low-density amorphous InGaZnO4 (5.24 g/cm³), In atom (bonded to 6 O at 2.10 to 2.31 Å), defect-free, quenched sample 3 | LAK on r2SCAN geometries (remark: such values missed their lab check, which had only other elements; a learned potential made the glass) | quadrupole coupling C_Q of ¹¹⁵In -152 MHz